Calculated properties

compound	symmetry	system	theory	remark	bulk resistivity × MFP, c direction [10⁻¹⁶ Ω m²]
AlAsGa2P2	P-3m1	in the In2AlP2As lattice	DFT-PBEsol	-	11.41
Ta4GaSi	I422	on the lattice of Zr4GaSi	DFT (r2SCAN)	-	10.61
AlHfZn4	P6/mmm	-	DFT-PBEsol	-	10.62
Ge3PtSr	I4mm	-	DFT-PBEsol	-	20.66
SiTi3Zn2	P4/mmm	-	DFT (r2SCAN)	-	37.37
BaLaAg2Sb2	P-3m1	-	DFT-PBEsol	doubtful	114.6
PtRhZr	P6_3/mmc	-	DFT (r2SCAN)	-	10.12
AsMgRu	P4/nmm	-	DFT (r2SCAN)	-	33.33